oxidation of the Si–Ge bond in Si(OSiH₃)₃-GeH₃ (a cluster model of SiGe beneath its native oxide) by HO₂⁻ in aqueous solution, 3 extra explicit H2O, [etchant] = 1 M, multistep oxidation pathway; r2SCAN-D4/SMD//B3LYP-D4 (remark: this method missed its lab check; the change with temperature is unreliable; ωB97M-V's barriers for Ge and SiGe are far above those from measured etch rates); log10 of the Eyring rate per bond in s⁻¹ (80 °C, 1 mol/L of etchant): 6.6
aqueous oxidation of the Ge-Ge bond of GeH3-GeH3 (a cluster model of germanium) by peracetic acid, one-step oxidation, [etchant] = 1 M, 3 extra explicit H2O; ωB97M-V/C-PCM//B3LYP-D4 (remark: this method missed its lab check; the change with temperature is unreliable; B3LYP-D4 and ωB97M-V disagree, so the saddle may be misplaced; probably too high, as this functional overestimates saddles with a long O-O bond; ωB97M-V's barriers for Ge and SiGe are far above those from measured etch rates); log10 of the Eyring rate per bond in s⁻¹ (80 °C, 1 mol/L of etchant): -12.5
aqueous cleavage of the Si-P bond of SiH2(OH)-PH2 (a cluster model of phosphorus-doped silicon) by HF, 3 added explicit waters, c(etchant) = 1 mol/L, along the associative path; ωB97M-V/C-PCM//B3LYP-D4 (remark: this method missed its lab check; the change with temperature is unreliable); log10 of the Eyring rate per bond in s⁻¹ (80 °C, 1 mol/L of etchant): 2.2
attack of HF(aq) that breaks the Si–N bond of Si(NH₂)₂F-NHSiH₃ (a cluster representing silicon nitride), 6 added explicit waters, c(etchant) = 1 mol/L, along the associative path; PBE0-D3(BJ)/SMD//B3LYP-D4 (remark: this method missed its lab check; the change with temperature is unreliable; probably overstates the barrier, as another protonated group would leave first; ωB97M-V's Si-N barriers are far below those from measured etch rates); log10 of the Eyring rate per bond in s⁻¹ (80 °C, 1 mol/L of etchant): 4.3
the aqueous cleavage of the Si-O bond of Si(OH)2-O in the ring Si(OH)2O(SiH2O)4 (a cluster model of SiO2) by F⁻, 3 further explicit waters, etchant at 1 mol/L, associative path; r2SCAN-D4/SMD//B3LYP-D4 (remark: this method missed its lab check; the change with temperature is unreliable); log10 of the Eyring rate per bond in s⁻¹ (80 °C, 1 mol/L of etchant): 4.2
HBr-mediated Ga–N bond scission in the GaN model cluster GaCl₂(H₂O)-NH₂ in water, microsolvated by 3 additional H2O, c(preassociated etchant) = 1 mol/L, entering ligand first adds to the metal center; PBE0-D3(BJ)/SMD//B3LYP-D4 (remark: this method missed its lab check; the change with temperature is unreliable; the metal has fewer neighbors than in many solids, so may react far more easily than its film; the metal may hold too few waters; ωB97M-V's barriers on metals are below measured ones); log10 of the Eyring rate per bond in s⁻¹ (80 °C, 1 mol/L of preassociated etchant): 5.0
HF₂⁻ attack on a GeH₂(SiH₃)-SiH₃ cluster representing SiGe with Ge–Si bond rupture in aqueous medium, 3 additional explicit water molecules, 1 M etchant, direct pathway without adduct formation; LC-ωPBE-D3(BJ)/SMD//B3LYP-D4 (remark: this method missed its lab check; the change with temperature is unreliable; ωB97M-V's barriers for Ge and SiGe are far above those from measured etch rates); log10 of the Eyring rate per bond in s⁻¹ (80 °C, 1 mol/L of etchant): -14.0
HF₂⁻-induced splitting of the Si–N bond of the water-solvated silicon nitride cluster SiF₃-NHSi(OH)₃, 3 added explicit waters, c(etchant) = 1 mol/L, along the associative path; LC-ωPBE-D3(BJ)/SMD//B3LYP-D4 (remark: this method missed its lab check; the change with temperature is unreliable; ωB97M-V's Si-N barriers are far below those from measured etch rates); log10 of the Eyring rate per bond in s⁻¹ (80 °C, 1 mol/L of etchant): 8.0